DFT results

When PbAlAsSe (space group P4/mmm) is calculated with PBE, the mean density of states in a window of roughly ±0.2 eV centred on E_F is 0.241 states/eV per atom and the Fermi velocity averaged over the Fermi surface is 9.782 10⁵ m/s.

We ran PBE0+D3(BJ)-ATM on SnSi4C5 (space group R3m) (at 3 GPa) and found that its calculated bandgap energy is 2.60 eV.

When GeSb2SeTe3 (space group Imm2, #44) is calculated with PBEsol, the calculated bandgap energy is 0.00 eV.

We ran MACE-MPA-0 (machine-learned potential) on Cr2Fe2C (space group P4/mmm) (+1% uniaxial strain along [001]) and found that its total energy per atom referenced to zero strain is 1.199 meV/atom and its uniaxial stress (tension positive) is 3.566 GPa.